formula, case, method, remark, Hf 4f7/2 chemical shift referenced to the substrate's own Hf 4f7/2 line [eV]
bare (-111) surface of monoclinic HfO2, "surface Hf atom (bonded to 5 O, and to F of the adsorbate; 1.2 Å below the adsorbate-free surface's top heavy atom) beside reacted WF6 (split into F5W (on Hf and O) and F (on Hf)), 0.76 nm⁻² coverage", HSE06 ΔSCF on r2SCAN+rVV10 geometries, "its lab check passed, but had no case like this; other products may be lower; less sure for a transition metal in a compound", 0.46